Simulation summary

Compound & Symmetry & Case & Method & Result \\
\hline
AgZn2InSe4 & I-42m & - & r2SCAN+rVV10 & density 5.59 g/cm3; formation energy ΔE$_{cp}$ relative to the most competing phases 15 meV/atom; cohesive energy 3.15 eV per atom \\
Mo$_2$W$_2$V$_7$ & C2/m, no. 12 & (20$\bar{1}$)-oriented surface & r²SCAN & γ$_{surf}$ 2.94 J/m² \\
Cs$_2$Te (dicesium telluride) & Fm$\bar{3}$m, no. 225 & - & r2SCAN+rVV10 & volume 58.0 Å3/atom \\
MgAg$_2$GeTe$_4$ & I$\bar{4}$, no. 82 & - & r²SCAN & elastic shear modulus 14 GPa; Young's modulus (Y) 37 GPa \\